Calculated properties

Task: estimate the r2SCAN result for off-center O_Ni in Al3Ni2 (space group P-3m1) (remark: not checked against measurements; a lower pair with a displaced host atom isn't counted).
Answer: E_f − E_f,min for O sites, Ni-rich limit bounded by zero native defect formation energy 0.25 eV

Q: What does RPBE give for the vacancy–oxygen complex (V_Ni–O_i) in Ni2Si (space group Pnma) (vacancy on the 4c Ni site whose nearest neighbor is Si at 2.32 Å) (remark: not checked against measurements)?
A: The E_f − E_f,min for O sites, Ni-rich limit bounded by zero native defect formation energy is 0.36 eV, the E_f − E_f,min for O sites, Si-rich limit bounded by zero native defect formation energy is 0.00 eV and the E_f − E_f,min for O sites at mid-range chemical potentials is 0.00 eV.